Calculations on NbP (niobium monophosphide) [Fm-3m] with PBEsol yield a formation energy from the elements of -0.70 eV per atom.

Calculations on PtWS4 [P2/m] with PBE (remark: doubtful: it includes the strain energy of another functional's geometry) yield a formation energy from the elements of -0.29 eV per atom.